Bi2LaSb2(001) slab [#63], 9.5 Å film
functional: LDA
theoretical E_gap: 0.00 eV

Cu5NiRu2(11-20) slab [#156], 3.9 Å film
functional: HISS
theoretical E_gap: 0.00 eV

AgP3O8 [#12]
functional: mBEEF
theoretical E_gap: 3.63 eV

Ag3Cd2HgP3S12 [C2]
functional: HSE06
theoretical E_gap: 2.80 eV

RhCa8(111) slab [#225], 12.7 Å film
functional: HISS
theoretical E_gap: 0.00 eV

Ba2Sb2O7 [#63]
functional: HSE06
theoretical E_gap: 0.00 eV

GaFrSSe(100) slab [#2], 11.1 Å film
functional: PBEsol
theoretical E_gap: 2.32 eV

Rb3Tl2AgO2S [P-4m2]
functional: MS0
theoretical E_gap: 0.98 eV